Simulation summary

CdHg2S3 [Imm2, No. 44] / DFT (PBEsol) / softest optical mode frequency at q = 0 (negative if unstable): 26.35 cm-1
BiLaO6Pb2 [P4/mmm, No. 123] / SevenNet-0 (machine-learned potential) / softest optical mode frequency at q = 0 (negative if unstable): -181.0 cm-1
AsBiO4 [Cmcm, No. 63] / DFT (PBE) / softest optical mode frequency at q = 0 (negative if unstable): -101.9 cm-1 / relative permittivity ε_r (electronic contribution, averaged over directions): 4.518 / direction-averaged n(0): 2.126 [experiment: AsBiO4 (β, I41/a): refractive index = 2.2 (at 589 nm, only one index listed)]
Au2CoNiSn4 [C2/m, No. 12] / SevenNet-l3i5 (machine-learned potential) / softest optical mode frequency at q = 0 (negative if unstable): 45.44 cm-1
AlAs4In3 [P-43m, No. 215] / DFT-LDA / softest optical mode frequency at q = 0 (negative if unstable): 48.62 cm-1
AlBN2 [P-6m2, No. 187], pressurized to 4.5 GPa / PBE+D3(BJ) / softest optical mode frequency at q = 0 (negative if unstable): -190.4 cm-1
CrTiN2 [P4/mmm] / MACE-MPA-0 (machine-learned potential) / softest optical mode frequency at q = 0 (negative if unstable): 91.95 cm-1
ilmenite-type LiTaO3 [R-3] / PET-MAD-S 1.6+D3(BJ) (machine-learned potential) / softest optical mode frequency at q = 0 (negative if unstable): 110.8 cm-1
HfSe2, nanosheet, uniaxial strain of +1.6% in the sheet plane, transverse to the shortest primitive vector / DFT-LDA / softest optical mode frequency at q = 0 (negative if unstable): 95.13 cm-1
Hg2S3SeZn2 [Pm, No. 6] / DFT (PBE) / softest optical mode frequency at q = 0 (negative if unstable): 10.36 cm-1
Sc2Te3, nanosheet, uniaxial strain ε_xx = +1%, x ∥ shortest lattice vector / DFT (PBE) / softest optical mode frequency at q = 0 (negative if unstable): 44.99 cm-1
α-N4Si3, under biaxial strain of -0.8% in the (0001) plane / DFT (PBEsol) / softest optical mode frequency at q = 0 (negative if unstable): 189.7 cm-1 / relative permittivity ε_r (electronic contribution, averaged over directions): 4.319 [experiment: unstrained N4Si3 (amorphous): electronic permittivity = 4.2]
NbO2S2Y [P-4m2, No. 115] / SevenNet-l3i5 (machine-learned potential) / softest optical mode frequency at q = 0 (negative if unstable): -188.8 cm-1
NaLiSb2F12 [R-3m] / PET-MAD-S 1.6+D3(BJ) (machine-learned potential) / softest optical mode frequency at q = 0 (negative if unstable): -57.00 cm-1
CdCr6Ge [Pm-3, No. 200] / MACE-MPA-0 (machine-learned potential) / softest optical mode frequency at q = 0 (negative if unstable): 99.12 cm-1
β-O2Pt, under biaxial strain of +2.4% in the (001) plane / DFT (PBE) / softest optical mode frequency at q = 0 (negative if unstable): 163.7 cm-1